- sinoite (disilicon dinitride oxide), B_Si–Al_Si complex, most stable geometry for each charge state: r²SCAN (remark: the supercell may bias an open shell's anisotropy; not checked against measurements) minimum principal component of the elastic dipole tensor for q = 0 (positive = expansive) -4.4 eV, intermediate eigenvalue of the elastic dipole tensor in charge state 0 (positive for lattice expansion) -0.5 eV, largest principal value of the elastic dipole tensor in charge state 0 (positive for lattice expansion) 0.3 eV
- monoclinic gallium sesquioxide, Ge_Ga–Be_Ga complex, most stable geometry for each charge state: r²SCAN (remark: not checked against measurements) minimum principal component of the elastic dipole tensor for q = 0 (positive = expansive) -11.6 eV, intermediate eigenvalue of the elastic dipole tensor in charge state 0 (positive for lattice expansion) -11.0 eV, largest principal value of the elastic dipole tensor in charge state 0 (positive for lattice expansion) -7.8 eV
- α-aluminum(III) oxide in R-3c, Ga_Al–F_O complex, most stable geometry for each charge state: HSE06 (remark: not checked against measurements) lowest principal elastic dipole moment at charge -1 and EF = Ev (positive sign: defect expands the lattice) 12.8 eV, middle of the three eigenvalues of the elastic dipole P, charge state q = -1, Fermi level pinned at the VBM, P > 0 for expansion 27.5 eV, largest eigenvalue of the defect force-dipole tensor at charge -1, with the Fermi level at the valence band edge (positive when the defect expands the lattice) 30.0 eV
- aluminium nitride, S_N–Ga_Al complex, most stable geometry for each charge state: HSE06 (remark: not checked against measurements) lowest principal elastic dipole moment at charge -1 and EF = Ev (positive sign: defect expands the lattice) 23.7 eV, middle of the three eigenvalues of the elastic dipole P, charge state q = -1, Fermi level pinned at the VBM, P > 0 for expansion 27.9 eV, largest eigenvalue of the defect force-dipole tensor at charge -1, with the Fermi level at the valence band edge (positive when the defect expands the lattice) 28.2 eV
- α-quartz silicon(IV) oxide, S_O–Ge_Si complex, most stable geometry for each charge state: HSE06 (remark: not checked against measurements) minimum principal component of the elastic dipole tensor for q = 0 (positive = expansive) 0.6 eV, intermediate eigenvalue of the elastic dipole tensor in charge state 0 (positive for lattice expansion) 3.5 eV, largest principal value of the elastic dipole tensor in charge state 0 (positive for lattice expansion) 9.8 eV
- WC-type tantalum(III) nitride, V_Ta–Pt_Ta complex, most stable configuration on the diffusion path: PBEsol (remark: not checked against measurements) P_min, lowest principal value of the elastic dipole tensor Pij (P > 0 for expansion) -12.4 eV, intermediate principal elastic dipole component (sign convention: positive = expansive) 1.3 eV, maximum eigenvalue of the elastic dipole tensor Pij (positive = expansive) 1.3 eV
- germanium, N_Ge–Ga_Ge complex, most stable geometry for each charge state: r²SCAN lowest principal elastic dipole moment at charge -2 and EF = Ev (positive sign: defect expands the lattice) -13.9 eV, middle of the three eigenvalues of the elastic dipole P, charge state q = -2, Fermi level pinned at the VBM, P > 0 for expansion -13.6 eV, largest eigenvalue of the defect force-dipole tensor at charge -2, with the Fermi level at the valence band edge (positive when the defect expands the lattice) 4.8 eV
- monoclinic zirconium(IV) oxide, Ti_Zr–Ca_Zr complex, most stable geometry for each charge state: HSE06 (remark: the pair may not be bound; the supercell may bias an open shell's anisotropy; not checked against measurements) lowest principal elastic dipole moment at charge -3 and EF = Ev (positive sign: defect expands the lattice) 1.9 eV, middle of the three eigenvalues of the elastic dipole P, charge state q = -3, Fermi level pinned at the VBM, P > 0 for expansion 5.5 eV, largest eigenvalue of the defect force-dipole tensor at charge -3, with the Fermi level at the valence band edge (positive when the defect expands the lattice) 19.1 eV
- HfO2 in Pca21, La on Hf's site next to Mg on Hf's site, in its lowest form at each charge: r²SCAN (remark: not checked against measurements) lowest principal elastic dipole moment at charge -1 and EF = Ev (positive sign: defect expands the lattice) 9.5 eV, middle of the three eigenvalues of the elastic dipole P, charge state q = -1, Fermi level pinned at the VBM, P > 0 for expansion 17.9 eV, largest eigenvalue of the defect force-dipole tensor at charge -1, with the Fermi level at the valence band edge (positive when the defect expands the lattice) 21.9 eV
- 4H-carborundum in P6₃mc, S_C–Be_Si complex, most stable geometry for each charge state: HSE06 (remark: not checked against measurements) lowest principal elastic dipole moment at charge +1 and EF = Ev (positive sign: defect expands the lattice) 8.1 eV, middle of the three eigenvalues of the elastic dipole P, charge state q = +1, Fermi level pinned at the VBM, P > 0 for expansion 9.7 eV, largest eigenvalue of the defect force-dipole tensor at charge +1, with the Fermi level at the valence band edge (positive when the defect expands the lattice) 13.3 eV
- carbon in Fd-3m, V_C–Sn_C complex, most stable geometry for each charge state: DD-r2SCAN lowest principal elastic dipole moment at charge -1 and EF = Ev (positive sign: defect expands the lattice) 1.7 eV, middle of the three eigenvalues of the elastic dipole P, charge state q = -1, Fermi level pinned at the VBM, P > 0 for expansion 43.3 eV, largest eigenvalue of the defect force-dipole tensor at charge -1, with the Fermi level at the valence band edge (positive when the defect expands the lattice) 50.1 eV
- cubic scandium sesquioxide, Sᵢ defect, most stable configuration on the diffusion path: PBEsol (remark: a rival form or path lies close; not checked against measurements) lowest principal elastic dipole moment at charge +2 and EF = Ev (positive sign: defect expands the lattice) 14.4 eV, middle of the three eigenvalues of the elastic dipole P, charge state q = +2, Fermi level pinned at the VBM, P > 0 for expansion 16.6 eV, largest eigenvalue of the defect force-dipole tensor at charge +2, with the Fermi level at the valence band edge (positive when the defect expands the lattice) 20.9 eV
- zircon-type ZrSiO₄, V_Si–P_Si complex, most stable geometry for each charge state: HSE06 (remark: the supercell may bias an open shell's anisotropy; not checked against measurements) minimum principal component of the elastic dipole tensor for q = 0 (positive = expansive) 2.5 eV, intermediate eigenvalue of the elastic dipole tensor in charge state 0 (positive for lattice expansion) 4.1 eV, largest principal value of the elastic dipole tensor in charge state 0 (positive for lattice expansion) 13.2 eV
- wurtzite BeO in P63mc, B on Be's site next to Li on Be's site, in its lowest form at each charge: HSE06 (remark: the pair may not be bound; not checked against measurements) lowest principal elastic dipole moment at charge -2 and EF = Ev (positive sign: defect expands the lattice) 4.5 eV, middle of the three eigenvalues of the elastic dipole P, charge state q = -2, Fermi level pinned at the VBM, P > 0 for expansion 16.5 eV, largest eigenvalue of the defect force-dipole tensor at charge -2, with the Fermi level at the valence band edge (positive when the defect expands the lattice) 27.5 eV
- zinc monoxide, V_O–Ag_Zn complex, most stable geometry for each charge state: DD-r2SCAN (remark: not checked against measurements) lowest principal elastic dipole moment at charge +2 and EF = Ev (positive sign: defect expands the lattice) 11.4 eV, middle of the three eigenvalues of the elastic dipole P, charge state q = +2, Fermi level pinned at the VBM, P > 0 for expansion 16.9 eV, largest eigenvalue of the defect force-dipole tensor at charge +2, with the Fermi level at the valence band edge (positive when the defect expands the lattice) 22.1 eV
- gallium mononitride, Fᵢ–Ca_Ga complex, most stable geometry for each charge state: r²SCAN (remark: not checked against measurements) lowest principal elastic dipole moment at charge -1 and EF = Ev (positive sign: defect expands the lattice) 19.7 eV, middle of the three eigenvalues of the elastic dipole P, charge state q = -1, Fermi level pinned at the VBM, P > 0 for expansion 22.3 eV, largest eigenvalue of the defect force-dipole tensor at charge -1, with the Fermi level at the valence band edge (positive when the defect expands the lattice) 23.3 eV